Simulation summary

Formula; Symmetry; Case; Functional; Remark; Orbital contribution to the transverse MR ratio (3-axis avg., B·λ = 100 T·nm) [%]; Orbital contribution to the transverse MR ratio (3-axis avg., B·λ = 1000 T·nm) [%]; Longitudinal Lorentz-force magnetoresistance Δρ/ρ_0 (three-axis mean, B × mean free path = 100 T nm) [%]; Longitudinal Lorentz-force magnetoresistance Δρ/ρ_0 (three-axis mean, B × mean free path = 1000 T nm) [%]
B1 TiC; -; r2SCAN-optimized geometry; LAK + Boltzmann transport with a constant mean free path; not checked against measurements; 1.0; 50; 0.088; 1.7
La3Sn5; Cmcm; r²SCAN meta-GGA geometry, axes labelled c, a, b from longest to shortest; r2SCAN+SOC + Boltzmann transport with a constant mean free path; not checked against measurements; 4.3; 95; 2.2; 34
TaH2; Fm-3m; r2SCAN-optimized geometry; LAK + Boltzmann transport with a constant mean free path; not checked against measurements; 0.44; 17; 0.10; 4.2
NaCl-type YSb; -; r2SCAN-optimized geometry; r2SCAN + Boltzmann transport with a constant mean free path; "not checked against measurements; without dispersion, so weakly bound layers or chains may lie too far apart"; 1.8; 100; 0.12; 1.7
Ca2MgPd2; Immm; r2SCAN structure, axes a < b < c; PBEsol + Boltzmann transport with a constant mean free path; not checked against measurements; 1.4; 33; 0.76; 16
ScIrGe; Pnma; r²SCAN meta-GGA geometry, axes labelled c, a, b from longest to shortest; HSE06 + Boltzmann transport with a constant mean free path; "not checked against measurements; its Fermi surface is small, so slight doping could change this greatly"; 2.1; 120; 0.31; 6.6
BaPt2; Fd-3m; r2SCAN-optimized geometry; PBEsol + Boltzmann transport with a constant mean free path; not checked against measurements; 1.2; 67; 0.48; 16
SrIrIn4; Pmma; r2SCAN-optimized geometry with lattice parameters b < c < a; HSE06 + Boltzmann transport with a constant mean free path; not checked against measurements; 1.7; 47; 0.52; 9.1